DFT results

Formula; Symmetry; Case; Theory; Surface energy [J/m^2]
(101)-oriented CaLaSn surface; I4/mmm; outermost layer half a plane of Ca, subsurface La; r2SCAN; 0.9
(201)-oriented Ir6MnW surface; P4/mmm; outermost layer Ir6MnW, subsurface Ir6MnW; r2SCAN; 2.7
(01-1)-oriented BaO7S2 surface; P-1; outermost layer O, subsurface S and 2 O; r2SCAN; 0.2
La6SbP2Te3; C2/m; (001) surface, ending in half a plane of Sb over La; r2SCAN+rVV10; 1.2
(010)-oriented Fe2LiN3Sr2 surface; C2/c; outermost layer 2 Sr, subsurface N; r2SCAN; 1.1
(112)-oriented In5LaZn surface; P4/mmm; outermost layer 2 In, subsurface LaZnIn; r2SCAN; 0.6
(110)-oriented InNi2Zr2 surface; P4/mbm; outermost layer half a plane of In, subsurface Zr; r2SCAN; 1.9
wurtzite-stannite Cu2CdGeS4; Pmn21; (010) surface, ending in 2 S over 2 Cu; r2SCAN; 0.2